Computed values

[LDA on r2SCAN+rVV10 geometries] isolated slab with 8 metal-atom layers built from bulk P42/nmc Hf0.5Zr0.5O2 in the (100) orientation, planes indexed in a 3.6 × 3.6 × 5.2 Å lattice, alternating hafnium and zirconium planes, 2 F replacing oxygen at each of 1 site(s) per 37 Å² per face (remark: not checked against measurements; it may have no barrier to the lower form; only metastable): E_surf (mean of both faces, relative to the crystal and free HF and H2O at 0 K) = 0.4 J/m2, excess energy over the bulk monoclinic (P21/c) polymorph and free HF and H2O molecules at 0 K = 203.7 meV per cation, unsigned vacuum potential jump ΔV_vac between opposite faces = 0.00 eV
[HSE06 ΔSCF on r2SCAN+rVV10 geometries] clean monoclinic HfO2(-111) surface, Si atom (bonded to 2 N and 2 C) of intact adsorbed SiMe2(NMe2)2, at a coverage of 0.76/nm² (remark: its lab check passed, but had no case like this; at best metastable, as a reacted form is lower): EB(Si 2p3/2) (adsorbate-free surface E_vac = 0, calibrated to one experimental line) = 106.82 eV
[PBEsol] non-crystalline Sc20Al80, amorphized by a melt-quench cycle (remark: a learned potential made the glass): typical nearest-neighbour Sc–Sc separation = 3.34 Å, typical distance from Sc to its nearest Al neighbor = 2.84 Å, typical nearest-neighbour Al–Al separation = 2.64 Å
[a collision-limit estimate on r2SCAN-D4//PBE0-D3(BJ)] gas-phase reaction BiMe2(SMe) → BiMe2 + SMe (remark: not checked against measurements): upper limit of log10 k∞ (k∞ in s⁻¹) at 200 °C = -5.5, upper limit of log10 k∞ (k∞ in s⁻¹) at 300 °C = -1.4, upper limit of log10 k∞ (k∞ in s⁻¹) at 400 °C = 1.5
[r2SCAN+rVV10] tetragonal (P42/nmc) ZrO2:Nd with Nd at a cation-site fraction of 12.5% and compensating V_O at an O-site fraction of 3.12%, stress-free, Zr28Nd4O62 SQS supercell, one configuration (remark: this method missed its lab check; the polar phase is strongly distorted): relative energy with respect to the ferroelectric Pca2_1 phase = -29.4 meV per formula unit
[r2SCAN + dilute-defect thermodynamics with r2SCAN vibrations] Al2Sc in Fd-3m, No. 227, Sc_Al antisite paired with an Al interstitial, lowest-energy configuration found (remark: not checked against measurements): log10 of the equilibrium defect concentration per lattice site at 400 °C in the stoichiometric crystal = -31.6, log10 ceq (per lattice site) at 400 °C, Al-rich by 0.2 at.% = -37.0, log10 ceq (per lattice site) at 400 °C, Sc-rich by 0.2 at.% = -26.1
[r2SCAN+rVV10] amorphous SiO2 with 4.1 OH/nm², reaction O-H* + RuCp2 → O-Ru(C5H5)* + CpH (RuCp2 = bis(cyclopentadienyl)ruthenium), 1.45 nm² supercell (remark: this method missed its lab check on barriers; one patch of a glass that a learned potential made; the reference surface relaxed to a lower form; the slab has a lower form): apparent activation energy relative to the separated reactants = 0.58 eV
[rev-vdW-DF2] layer of adsorbed NO on Si-terminated ZrSi2(021) (lattice parameters c < a < b), surface cell area 0.92 nm² (remark: the surface itself rearranges; at best metastable in rev-vdW-DF2; lies above a mixture of thinner and denser layers in rev-vdW-DF2): work function for an areal density of 4.4 adsorbates per nm² = 5.30 eV, q_Bader per adsorbate (average, 4.4 nm⁻²) = -1.93 e, work function for an areal density of 6.6 adsorbates per nm² = 5.47 eV, q_Bader per adsorbate (average, 6.6 nm⁻²) = -2.05 e
[r²SCAN] gallium arsenide (GaAs) in F-43m, No. 216, [210] tensile deformation with full transverse and shear relaxation: transverse strain ε⊥ orthogonal to [001] and the load under an applied tensile strain of 15% = -0.6 %, transverse strain ε⊥ orthogonal to [001] and the load under an applied tensile strain of 17.5% = -0.5 %, transverse strain ε⊥ orthogonal to [001] and the load under an applied tensile strain of 20% = -0.2 %, transverse strain ε⊥ orthogonal to [001] and the load under an applied tensile strain of 22.5% = -0.1 %, transverse strain ε⊥ orthogonal to [001] and the load under an applied tensile strain of 25% = 0.1 %, transverse strain ε⊥ orthogonal to [001] and the load under an applied tensile strain of 27.5% = 0.3 %
[LAK on r2SCAN geometries] amorphous In-Ga-Zn oxide (In:Ga:Zn = 1:1:2), In atom (neighbours O at 2.08, 2.09, 2.11, 2.24 and 2.28 Å; nearest metal Zn at 3.07 Å; 4.08 Å from the defect) at interstitial H (charge 0; as H on metal; nearest metals Zn at 1.6 Å, Zn at 2.1 Å, Zn at 2.8 Å, Zn at 3.2 Å and In at 3.3 Å) (remark: a learned potential made the glass; the structure isn't a minimum in HSE06; this form is never the stable one in HSE06): atomic s spin population ρs in the PAW sphere = -0.001 electrons, p contribution to the atom's net spin in its projector augmented-wave (PAW) sphere = -0.001 electrons, atomic d spin population ρd within the PAW radius = 0.001 electrons
[HSE06] bixbyite indium oxide, Cl at the O position, lowest-energy structure taken separately for each charge (remark: not checked against measurements): Ω_rel for q = +1 with EF at the valence-band maximum = 12.1 Å³, relaxation volume for q = +1, EF at the CBM = 18.1 Å³, lower bound over defect orientations of the formation energy change per unit tensile biaxial strain in the (001) plane, charge +1, Fermi level at VBM = -157 meV/%, max. slope of formation energy vs. (001) biaxial tensile strain across orientational variants of the defect, q = +1, EF = VBM = -97 meV/%, lowest slope of formation energy vs. tensile strain among defect orientations, uniaxial stress along [110], charge +1, Fermi level at the valence band maximum = -102 meV/%, max ∂E_form/∂ε for [110] uniaxial stress, tension positive, maximum taken over orientations, charge state q = +1, εF = VBM = 6 meV/%
[r2SCAN on r2SCAN+rVV10 geometries] a-SiOC (9 at.% C, H-free, Si42C10O64 supercell), one CO molecule, at the bottleneck of one simulation cell, within a ring of 7 Si and 7 O, centered 2.31 Å from the nearest atom of the unperturbed glass, shortest contact C···O 2.52 Å (remark: not checked against measurements; the glass is a bond-switching model; for the intact gas, which may also react with the glass): Ea for permeation (highest transition state on the easiest route through the glass vs. the free gas) = 0.93 eV, overall diffusion barrier along the optimal minimum-energy path (MEP) through the glass, referenced to the lowest-energy site = 1.07 eV
[r2SCAN on HSE06 geometries] zinc blende SiGe in F-43m, No. 216, Ge vacancy defect, an ordered alloy, charge -3, spin 1/2, about C2v symmetry, nucleus: Ge with 4 Si at 2.40 to 2.43 Å, 6.51 Å from the atom with the most spin, mean of 2 alike (remark: a lower, rearranged state exists; the state is in doubt; the isotropic part lacks core polarization): isotropic ⁷³Ge hyperfine constant = -5.30 MHz, ⁷³Ge axial hyperfine parameter b (defined by A∥ = a + 2b) = -0.95 MHz
[transition-state theory on rev-vdW-DF2//r2SCAN+rVV10] clean W(110) surface, reaction HfCp(NMe2)3 → C11H22HfN3* + H* (by C-H scission; HfCp(NMe2)3 = (cyclopentadienyl)tris(dimethylamido)hafnium) at a full inhibitor layer of benzaldehyde (bound by benzaldehyde → C7H5O* + ½ H2; 2.0 per nm²), surface cell area 1.48 nm², p = 10 Pa (remark: not checked against measurements; a product has no bond to the surface, and might desorb; an unconfirmed saddle; with estimated vibrations): log kb (base 10, backward reaction, s⁻¹) at 250 °C = 6.4
[r2SCAN+rVV10] bare Si(100), with buckled dimers (p(2×2)), reaction GaMe3 → GaMe2* + Me* (dissociative adsorption), 1.18 nm² supercell: product bond length r(Ga–Si) for the newly formed bond = 2.38 Å, product bond length r(C–Si) for the newly formed bond = 1.88 Å
[optB88-vdW//rev-vdW-DF2] fragmentation of an adsorbed star-shaped C4 cluster into adsorbed CCC and a carbon adatom on silicon-terminated NiSi2(111), star-C4: three bare carbon atoms around a fourth (remark: not checked against measurements; the surface itself rearranges): ΔEr (each adsorbed species calculated separately) = -0.55 eV
[r2SCAN+rVV10] wurtzite AlN doped with 41.7% Y on the cation sites, stress-free, Al28Y20N48 SQS supercell, one configuration: (Z*11 + Z*22)/2 of Al, mean, with axis 3 along c = 2.64 e, mean Z*zz of Al (z ∥ c) = 2.74 e, (Z*11 + Z*22)/2 of Y, mean, with axis 3 along c = 3.17 e, mean Z*zz of Y (z ∥ c) = 3.32 e, (Z*11 + Z*22)/2 of N, mean, with axis 3 along c = -2.86 e, mean Z*zz of N (z ∥ c) = -2.98 e
[PBEsol + transition-state theory with r2SCAN vibrations] pentamolybdenum trisilicide (Mo5Si3) in I4/mcm, No. 140, 0.2 at.% Mo-rich (remark: the same calculation in r2SCAN missed its lab check on diffusion in compounds; a lower path may exist): diffusion activation energy Q of Si in the c direction at 300 °C (net atomic transport, not tracer) = 1.77 eV, log10 D_Si (cm²/s) at 100 °C, ∥ c, net transport, not tracer = -27.6, log10 D_Si (cm²/s) at 300 °C, ∥ c, net transport, not tracer = -19.3, log10 D_Si (cm²/s) at 400 °C, ∥ c, net transport, not tracer = -17.0
[r2SCAN ΔSCF on r2SCAN+rVV10 geometries] clean Rh(111) surface, surface Rh atom (bonded to 9 Rh, and to C of the adsorbate; 0.1 Å above the adsorbate-free surface's top heavy atom) beside reacted MgCp2 (split into C5H5Mg (on Rh) and C5H5 (on Rh)), at a coverage of 1.01/nm² (remark: its lab check passed, but had no case like this; other products may be lower): Fermi-referenced Rh 3d5/2 XPS binding energy calibrated to a single measured peak = 307.02 eV, binding energy offset of the rhodium 3d5/2 photoemission peak from the substrate's own peak = -0.20 eV, initial-state part of BE(Rh 3d5/2) − BE(substrate Rh 3d5/2) = -0.41 eV, final-state (screening) contribution to the Rh 3d5/2 binding energy shift from the substrate line = 0.21 eV
[r2SCAN+rVV10] wurtzite Al0.67Sc0.33N with Mg on 4.17% of the cation sites and Si on 4.17% of the cation sites, stress-free, one quasi-random Al28Sc16Si2Mg2N48 cell, single domain: clamped-ion piezoelectric constant e33 = -0.52 C m⁻², internal-strain part of the piezoelectric stress constant e33 = 2.99 C m⁻², elastic stiffness coefficient C33, clamped-ion contribution = 364 GPa
[r2SCAN+rVV10] methylated silica glass (SiCOH) with equal numbers of methyl groups and Si atoms (simulation cell Si22C22O33H66), one He atom, bottleneck geometry for a single cell: centre to nearest atom of the empty glass 1.33 Å, shortest guest–glass separation He···H 2.20 Å (remark: the glass is a bond-switching model): hop length = 3.9 Å, Δr_max of the glass atoms (initial to final state of the jump) = 0.7 Å, energy barrier for that single jump from its higher-energy side at coarser settings = 0.08 eV, energy barrier for that single jump from its lower-energy side at coarser settings = 0.17 eV
[LC-ωPBE-D3(BJ)/SMD//B3LYP-D4] HF/AcOH-induced Si–O scission in Si(OSiH3)2(OH)-OSiH3 (a cluster mimicking SiO2) in aqueous medium, 3 additional explicit water molecules, 1 M preassociated etchant, associative pathway (remark: this method missed its lab check; in ωB97M-V/SMD it lies below a neighboring minimum, so is no barrier from that side): G(TS2) − G(separated reactants) for H transfer at 25 °C = 43.3 kJ mol⁻¹, free energy of the third transition state (Si-O bond breaking) with respect to the isolated reactants at 25 °C = 44.8 kJ mol⁻¹
[ωB97M-V/SMD//B3LYP-D4 with no outer waters] SbF3(OH)2²⁻ ion in water solution, spin singlet, distorted square-pyramidal coordination: HOMO level = -8.505 eV, orbital energy of the possibly diffuse LUMO = 1.185 eV, solvation energy ΔE_solv in implicit solvent = -874.9 kJ mol⁻¹, electric dipole moment μ (centre-of-mass origin) = 3.25 D
[ωB97M-V/C-PCM//B3LYP-D4] the aqueous cleavage of the B-N bond of B(OH)2-NHB(NH2)2 (a cluster model of boron nitride) by water (helped by H3PO4), 3 further explicit waters, etchant at 1 mol/L, associative path (remark: this method missed its lab check; in ωB97M-V/SMD it lies below a neighboring minimum, so is no barrier from that side): G(TS2) − G(separated reactants) for H transfer at 25 °C = 37.8 kJ mol⁻¹
[r²SCAN] non-crystalline InGaZnO4, In atom (bonded to 6 O; 2.30 Å from the defect) at an O vacancy (charge 0; the missing O was bonded to 1 In and 2 Ga; nearest metals Ga at 1.6 Å, Ga at 1.8 Å, In at 2.3 Å, Zn at 2.9 Å and Zn at 3.0 Å) (remark: such values missed their lab check, which had only other elements; a learned potential made the glass; the sign means little, as η is near 1): ¹¹⁵In NQCC (C_Q) = -189 MHz, electric field gradient asymmetry parameter = 0.97
[r2SCAN-D4//ωB97X-D3(BJ)] TaHCl2⁺ + H + 2e⁻ channel in electron ionization of gaseous TaH2Cl2 (remark: not checked against measurements): thermodynamic threshold (T = 0 K) = 10.70 eV
[transition-state theory on r2SCAN+rVV10] clean Ru(0001) surface, tricarbonyl(trimethylenemethane)ruthenium adsorbed on a full inhibitor layer of iodoethane (bound by EtI → C2H4* + I* + ½ H2; 2.5 per nm²), 1.57 nm² supercell (remark: not checked against measurements; with estimated vibrations): activation energy of non-dissociative desorption at 250 °C (Arrhenius) = 0.57 eV, log10 of the prefactor of molecular desorption in s⁻¹ at 250 °C = 17.6, 150 °C rate constant for desorption as the intact molecule, as log10(k/s⁻¹) = 10.7, 250 °C rate constant for desorption as the intact molecule, as log10(k/s⁻¹) = 12.1, 350 °C rate constant for desorption as the intact molecule, as log10(k/s⁻¹) = 12.9
[LC-ωPBE-D3(BJ)/SMD//B3LYP-D4 with no outer waters] conversion of [ReO3(OH)(H2O)] to [ReO3F(H2O)2] by uptake of one HF molecule in water (remark: not checked against measurements, and ωB97M-V/SMD's mean absolute error on binding constants is 8.1 log units): log K at 25 °C = 2.5
[r2SCAN-D4/SMD//B3LYP-D4] the aqueous cleavage of the B-O bond of [B(OH)2F-OSiH3]⁻ (a cluster model of borosilicate glass) by acid hydrolysis with H3O⁺, 3 further explicit waters, etchant at 1 mol/L, dissociative path (remark: this method missed its lab check; the change with temperature is unreliable): log10 of the Eyring rate constant per bond (s⁻¹) at 80 °C and 1 M etchant = 7.6, log10 of the Eyring rate constant per bond (s⁻¹) at 160 °C and 1 M etchant = 7.5
[ωB97M-V//ωB97X-D3(BJ)] gas-phase dissociation HfCl4(py) → HfCl3(py) + Cl, py: pyridine (remark: not checked against measurements): bond cleavage energy at 0 K = 4.79 eV
[r2SCAN+rVV10] TiN(100) (clean surface), MoO2Cl2 adsorbed on a full inhibitor layer of hexanethiol (bound by HexSH → C6H13S* + ½ H2; 5.6 per nm²), less one molecule per cell,, 1.78 nm² supercell (remark: not checked against measurements): molecular ΔE_ads (negative for binding) = -3.37 eV
[r2SCAN+rVV10] wurtzite GaN doped with 33.3% Gd on the cation sites, stress-free, Ga32Gd16N48 SQS supercell, one configuration (remark: this method missed its lab check): high-frequency dielectric constant perpendicular to the c axis = 6.27, εzz^∞ (z ∥ c) = 6.29